| Crystal | Case | Functional | Remark | Result |
|---|---|---|---|---|
| bare C54-TiSi2(001) | C atom (bonded to 3 F and C; C-F 1.34 to 1.35 Å, C-C 1.52 Å) of intact adsorbed hexafluoroacetylacetone (enol), coverage 0.64 per nm² | r2SCAN on r2SCAN+rVV10 geometries | the thin slab distorts; the surface is metastable, as it has a lower form | ground-state Bader charge of C 1.83 e; final-state Bader charge of C, including the core-hole charge 0.79 e; Bader electrons gained by the adsorbate upon core-hole creation (overestimates the charge transfer) 0.62 |
| PrAlO3 (perovskite) | R-3c, relaxed at zero stress, pseudocubic axes a ≤ b ≤ c, monodomain, mechanically clamped response at 0 K | PBEsol | not checked against measurements | effective dielectric constant along the c axis over a ±1 MV/cm field range 24.4; ΔPc at 1 MV/cm 2.07 μC/cm²; stored energy density at 1 MV/cm along the c axis 1.04 J/cm³ |
| clean Ru(0001) | reaction Ru(tmm)(CO)3 → Ru(tmm)(CO)2* + CO* (Ru(tmm)(CO)3 = tricarbonyl(trimethylenemethane)ruthenium) at a full inhibitor layer of 2,2,6,6-tetramethyl-3,5-heptanedione (enol) (bound by Hthd → C11H19O2* + ½ H2; 1.9 per nm²), less one molecule per cell,, cell footprint 1.57 nm² | rev-vdW-DF2//r2SCAN+rVV10 | not checked against measurements; the inhibitors move aside, over an unknown barrier | saddle-point energy relative to the isolated reactants -3.37 eV; change in transition-state energy due to the inhibitor (inhibited − uninhibited, most favorable site on each) -0.03 eV; reaction energy from the separated reactants to the adsorbed products -3.67 eV |
| reaction AlH(CH3CH(CH3)O)* → AlH* + CH3CH(CH3)O* on Al-terminated γ-TiAl(110) | - | optB88-vdW//rev-vdW-DF2 | the same calculation in rev-vdW-DF2 missed its lab check | ETS − EIS, with the adsorbed reactant as initial state 0.54 eV |